## bismuth vanadium tetraoxide in C2, no. 5
r²SCAN results
density: 6.87 g/cm³
energy above competing phases: 140 meV/atom
cohesive energy: 5.03 eV/atom
measured: BiVO4 (pucherite, Pbcn): density 6.57 g/cm³

## MnFeV2O6 in P1, no. 1
r2SCAN+U results
magnetic moment: 0.00 μB per atom

## ZnSnO in P1, no. 1
r2SCAN+rVV10 results
formation energy: -0.92 eV per atom

## MnS2 in Fd-3m, (110) surface
r2SCAN+rVV10 results
surface energy: 0.98 J/m²

## V2SiO6 in P21/c
r2SCAN+U results
volume: 11.8 Å³ per atom

## Fe2GeO5 in C2/c, no. 15
r²SCAN results
shear modulus: 90 GPa
Young's modulus: 236 GPa

## TlLaTe2 in R-3m, no. 166
r2SCAN+rVV10 results
volume: 37.3 Å³ per atom

## AlB2-type MnB2 in P6/mmm
r²SCAN results
shear modulus: 165 GPa
Young's modulus: 387 GPa